Computed values

Task: estimate the hybrid DFT (HSE06) result for vanadium (V, which isn't a vacancy) on In's site in InAlP2 [P-4m2] (remark: this method missed its lab check on levels).
Answer: ZPL position for hole capture by a center of charge -1 1.62 eV, reorganization energy for hole capture by the q = -1 defect 0.20 eV, average phonon energy for hole capture in charge state -1 37 meV, lower bound on the electron–phonon coupling strength (Huang–Rhys S) for hole capture at defect charge -1 5.5, ΔE_b (classical, nonradiative hole capture, q = -1) 2.49 eV and luminescence peak if a centre of charge -1 captures a hole radiatively 1.42 eV

Q: What does hybrid DFT (HSE06) give for Ge_P in ordered In₀.₂₅Al₀.₇₅P [P4̄3m] (atomically ordered alloy) (remark: not checked against measurements)?
A: The ZPL energy for electron capture by the 0 charge state is 1.63 eV, the reorganisation energy λ for electron capture by a centre of charge 0 is 0.34 eV, the mean phonon energy E_ph for capture of an electron by the 0 charge state is 31 meV, the S (Huang–Rhys, lower bound) for e⁻ capture at q = 0 is 10.9, the classical ΔE_b for nonradiative electron capture at charge 0 is 1.24 eV and the PL band maximum ħω_max for radiative capture of a CBM electron in charge state 0 is 1.29 eV.

Q: What does hybrid DFT (HSE06) give for Br_O in YAG (yttrium aluminium garnet) (remark: a lower state may be missing; this method missed its lab check on levels)?
A: The ZPL energy for electron capture by the +2 charge state is 5.26 eV, the reorganisation energy λ for electron capture by a centre of charge +2 is 1.43 eV, the mean phonon energy E_ph for capture of an electron by the +2 charge state is 64 meV, the classical ΔE_b for nonradiative electron capture at charge +2 is 2.55 eV, the PL band maximum ħω_max for radiative capture of a CBM electron in charge state +2 is 3.82 eV and the full width at half maximum of the emission band at 300 K for electron capture at charge +2 is 0.78 eV.

Task: estimate the DD-RSH-CAM result for K_Sn in rutile tin(IV) oxide [P4₂/mnm].
Answer: ZPL energy for electron capture by the +1 charge state 2.19 eV, reorganisation energy λ for electron capture by a centre of charge +1 1.29 eV, mean phonon energy E_ph for capture of an electron by the +1 charge state 49 meV, S (Huang–Rhys, lower bound) for e⁻ capture at q = +1 26.5, classical ΔE_b for nonradiative electron capture at charge +1 0.16 eV and PL band maximum ħω_max for radiative capture of a CBM electron in charge state +1 0.90 eV

Q: What does hybrid DFT (HSE06) give for B_O in corundum (aluminium oxide) (remark: a charge may not be stable)?
A: The ZPL position for hole capture by a center of charge +2 is 4.06 eV, the reorganization energy for hole capture by the q = +2 defect is 2.23 eV, the luminescence peak if a centre of charge +2 captures a hole radiatively is 1.84 eV and the PL band width W(300 K) for hole capture by the +2 state is 1.13 eV.

Task: estimate the hybrid DFT (HSE06) result for Zn_Si in zircon (ZrSiO₄).
Answer: ZPL energy for electron capture by the -1 charge state 5.00 eV, reorganisation energy λ for electron capture by a centre of charge -1 1.31 eV, mean phonon energy E_ph for capture of an electron by the -1 charge state 57 meV, S (Huang–Rhys, lower bound) for e⁻ capture at q = -1 23.0, classical ΔE_b for nonradiative electron capture at charge -1 2.61 eV and PL band maximum ħω_max for radiative capture of a CBM electron in charge state -1 3.69 eV

Task: estimate the r²SCAN with HSE06 band edges result for Co_Zr in ordered Hf₀.₅Zr₀.₅O₂ [P1̄] (atomically ordered alloy) (remark: this method missed its lab check on levels).
Answer: ZPL energy for electron capture by the -1 charge state 2.98 eV, reorganisation energy λ for electron capture by a centre of charge -1 0.83 eV, mean phonon energy E_ph for capture of an electron by the -1 charge state 68 meV, S (Huang–Rhys, lower bound) for e⁻ capture at q = -1 12.2, classical ΔE_b for nonradiative electron capture at charge -1 1.39 eV and full width at half maximum of the emission band at 300 K for electron capture at charge -1 0.60 eV

Q: What does DD-RSH-CAM give for Crᵢ in antimonselite (antimony(III) selenide) (remark: a lower state may be missing; this method missed its lab check on levels)?
A: The ZPL energy for electron capture by the +3 charge state is 1.06 eV, the reorganisation energy λ for electron capture by a centre of charge +3 is 0.40 eV, the mean phonon energy E_ph for capture of an electron by the +3 charge state is 16 meV, the S (Huang–Rhys, lower bound) for e⁻ capture at q = +3 is 24.9, the classical ΔE_b for nonradiative electron capture at charge +3 is 0.27 eV and the PL band maximum ħω_max for radiative capture of a CBM electron in charge state +3 is 0.66 eV.

Task: estimate the r²SCAN with HSE06 band edges result for Co on Ta's site in B-Ta2O5 [C2/c] (remark: this method missed its lab check on levels).
Answer: ZPL position for hole capture by a center of charge -3 2.75 eV, reorganization energy for hole capture by the q = -3 defect 0.76 eV, average phonon energy for hole capture in charge state -3 81 meV, lower bound on the electron–phonon coupling strength (Huang–Rhys S) for hole capture at defect charge -3 9.4, ΔE_b (classical, nonradiative hole capture, q = -3) 1.30 eV and PL band width W(300 K) for hole capture by the -3 state 0.61 eV

Q: What does hybrid DFT (HSE06) give for Na_Al in ordered AlSb₀.₇₅As₀.₂₅ [P4̄3m] (atomically ordered alloy)?
A: The ZPL energy for electron capture by the -1 charge state is 0.77 eV, the reorganisation energy λ for electron capture by a centre of charge -1 is 0.25 eV, the mean phonon energy E_ph for capture of an electron by the -1 charge state is 24 meV, the S (Huang–Rhys, lower bound) for e⁻ capture at q = -1 is 10.6, the classical ΔE_b for nonradiative electron capture at charge -1 is 0.27 eV and the PL band maximum ħω_max for radiative capture of a CBM electron in charge state -1 is 0.52 eV.

Task: estimate the DD-RSH-CAM result for Hf_Al in ordered Ga₀.₈₇₅Al₀.₁₂₅As [F4̄3m] (atomically ordered alloy) (remark: this method missed its lab check on levels).
Answer: ZPL position for hole capture by a center of charge 0 1.37 eV, reorganization energy for hole capture by the q = 0 defect 0.08 eV, luminescence peak if a centre of charge 0 captures a hole radiatively 1.30 eV and PL band width W(300 K) for hole capture by the 0 state 0.15 eV

Task: estimate the hybrid DFT (HSE06) result for Re_Nb in trigonal lithium metaniobate.
Answer: ZPL position for hole capture by a center of charge +1 3.00 eV, reorganization energy for hole capture by the q = +1 defect 1.08 eV, average phonon energy for hole capture in charge state +1 88 meV, lower bound on the electron–phonon coupling strength (Huang–Rhys S) for hole capture at defect charge +1 12.2, ΔE_b (classical, nonradiative hole capture, q = +1) 0.86 eV and luminescence peak if a centre of charge +1 captures a hole radiatively 1.92 eV